Simulation summary

Crystal  Space group  Theory  Remark  Result
TiWGe2Si2  No. 22  DFT (PBEsol)  -  calculated band gap 0.00 eV
CaSn2Te3 (calcium tin telluride)  No. 164  DFT (r2SCAN)  -  hole mass (harmonic mean over directions) 0.128 m_e
Mn2OSe  Fdd2  r²SCAN+rVV10  doubtful: it includes the strain energy of another functional's geometry  formation energy -1.44 eV/atom
Ga4AlSb3As2  No. 44  WC  doubtful: it includes the strain energy of another functional's geometry  formation energy -0.19 eV/atom
Cd4STe3  No. 8  PET-OMat-S (machine-learned potential)  -  volume 33.6 Å³/atom
Ag3Sb11  Cm  DFT (PBEsol)  -  electron effective mass 0.28 m_e
CsK2TlCl4  P2/m  DFT (r2SCAN)  -  lowest optical phonon at the zone centre (negative if imaginary) 31.24 cm⁻¹; mean electronic relative permittivity 2.635; long-wavelength refractive index (mean over directions) 1.623
RbAlC2O6  No. 148  mBJ  -  electron effective mass 1.70 m_e